TiN in P-6m2 / MS2 / electronic DOS in a window of about ±0.2 eV centered on the Fermi energy 0.530 states/eV per atom / mean Fermi speed 2.952 10⁵ m/s / spin polarization P close to the Fermi level 42.77 % / maximum spin magnetic moment on a single atom 0.415 μB
intermetallic AgCo4Ni3 in P3m1, no. 156 / DFT-PBEsol / electronic DOS in a window of about ±0.2 eV centered on the Fermi energy 1.048 states/eV per atom / spin polarization P close to the Fermi level -67.12 % / shear modulus (VRH average) 85.61 GPa / Young's modulus (Voigt–Reuss–Hill average) 226.1 GPa / C11 356.0 GPa / C12 168.9 GPa
Nb2CoNiSi2 (niobium cobalt nickel silicide) in R-3m, no. 166 / r2SCAN+rVV10 / electronic DOS in a window of about ±0.2 eV centered on the Fermi energy 0.760 states/eV per atom
MnPt2Sb (manganese platinum antimonide) in I4/mmm, no. 139, constrained to the MnRh2Sb lattice / DFT-r2SCAN / electronic DOS in a window of about ±0.2 eV centered on the Fermi energy 0.468 states/eV per atom / mean Fermi speed 4.974 10⁵ m/s / spin polarization P close to the Fermi level 4.48 % / maximum spin magnetic moment on a single atom 4.086 μB / orbital moment of the most magnetic element 0.005 μB